Computed values

When the Pd6ZnIn5(010) surface in C2/m (film thickness 20.5 Å) is calculated with r2SCAN meta-GGA, the calculated band gap Eg is 0.00 eV.
When WCoPt2 in I4/mmm is calculated with HSE06 hybrid DFT, the density of states within about 0.2 eV of the Fermi energy is 0.466 states/eV per atom, the near-EF spin polarization is -21.75 % and the maximum site-projected spin moment is 2.300 Bohr magnetons.
When a tungsten atom occupying a vanadium lattice site in Y2VIr3 in R-3m (1 out of 4) is calculated with r2SCAN meta-GGA, the substitutional energy is 0.66 eV.
When ordered Ge0.5Si0.5O2 in Pc is calculated with r2SCAN meta-GGA, the volume per atom is 15.4 Å³/atom.
When the (100) surface of LaRuFeP2 in I-4m2 (9.8 Å film) is calculated with mTASK, the density of states within about 0.2 eV of the Fermi energy is 0.543 states/eV per atom.
When the (110) surface of ZrFeRhGa in F-43m (6.5 Å film) is calculated with r2SCAN meta-GGA, the density of states within about 0.2 eV of the Fermi energy is 0.747 states/eV per atom, the near-EF spin polarization is -23.42 % and the maximum site-projected spin moment is 2.637 Bohr magnetons.
When the IrPtGe2(001) surface in P2_1/m (film thickness 18.6 Å) is calculated with r2SCAN meta-GGA, the density of states within about 0.2 eV of the Fermi energy is 0.282 states/eV per atom.
We ran WC on the (100) surface of Sr2Pt4Si3 in I-4m2 (8.3 Å film) and found that its E_vac − EF is 3.43 eV.
When the (110) surface of YScZnIn in F-43m (10.0 Å film) is calculated with r2SCAN meta-GGA, the surface energy per unit area is 1.13 J/m².
We ran HSE06 hybrid DFT on the MgRh4Ge6(001) surface in I-42m (film thickness 9.0 Å) (remark: doubtful: it includes the strain energy of another functional's geometry) and found that its surface energy per unit area is 1.46 J/m².
When Na3PS4 in Pmn2_1 is calculated with GGA-PBEsol, the energy at which optical absorption first reaches 10 per micrometre is 3.842 eV, the optical reflectance for 589 nm light is 13.09 %, the optical constant n at 589 nm is 2.134, the extinction coefficient k at 589 nm is 0.000 and the extinction coefficient k at 193 nm is 0.884.
We ran HSE06 hybrid DFT on the V2AuS4(100) surface in Imm2 (film thickness 6.3 Å) (remark: doubtful: it includes the strain energy of another functional's geometry) and found that its surface energy per unit area is 0.87 J/m².
We ran r2SCAN meta-GGA on Br substituting for Te in Sc2AsTe in R-3m (1 in 7) and found that its substitutional energy is 0.11 eV.
When Ni substituting for Ag in AgAlO2 in P63/mmc (1 in 8) is calculated with GGA-PBEsol, the total spin magnetic moment of the cell is 1.007 Bohr magnetons and the maximum site-projected spin moment is 0.736 Bohr magnetons.
When BaTa2Se2S4 in Cm is calculated with r2SCAN meta-GGA (remark: doubtful: the cell and its end members may not have kept one structure), the mixing energy relative to BaTa2S6 and BaTa2Se6 in the C2/m structure is -9.683 meV/atom.
We ran MACE-MPA-0+D3(BJ) (machine-learned potential) on the ZnSiO3(11-20) surface in R3m (film thickness 9.4 Å) and found that its surface energy per unit area is 0.12 J/m².
When the LiBa2RuO6(110) surface in Fm-3m (film thickness 8.5 Å) is calculated with SevenNet-0 (machine-learned potential), the surface energy per unit area is 0.54 J/m².
We ran MS2 on a boron atom occupying a carbon lattice site (site 3 of 3) in Si3C in R3 (1 out of 12) (remark: doubtful: the moment doesn't fit the electron count, so bands are partly filled on this k-mesh) and found that its total spin magnetic moment of the cell is 0.500 Bohr magnetons and its maximum site-projected spin moment is 0.038 Bohr magnetons.
When a scandium atom occupying a zinc lattice site in ZnAl2O4 spinel (1 out of 8) is calculated with r2SCAN meta-GGA, the substitutional energy is -0.88 eV.
We ran SevenNet-0 (machine-learned potential) on a neutral native fluorine interstitial in CsRbTeF6 in P3 (27-atom cell, chemical potentials of the pure elements) and found that its formation enthalpy is -1.62 eV.
When the (010) surface of BaMo2F8 in Immm (4.2 Å film) is calculated with GGA-PBEsol (remark: not the ground state), the electron affinity χ is 3.71 eV.
When the LaHf2Ir2(100) surface in I4/mmm (film thickness 8.9 Å) is calculated with r2SCAN+SOC, the E_vac − EF is 3.66 eV.
We ran HSE06 hybrid DFT on neutral hydrogen at an interstitial site in K2NaInP2 in C2/c (supercell of 24 atoms) and found that its calculated largest spacing between adjacent energy levels near the Fermi level is 1.717 eV and its calculated energy separation between the highest filled and lowest empty states is 0.000 eV.
When an iridium atom occupying an aluminum lattice site in Cr2AlC MAX phase (1 out of 8) is calculated with r2SCAN meta-GGA, the density of states within about 0.4 eV of the Fermi energy is 0.589 states/eV per atom, the near-EF spin polarization is 7.82 %, the total spin magnetic moment of the cell is 14.83 Bohr magnetons and the maximum site-projected spin moment is 1.385 Bohr magnetons.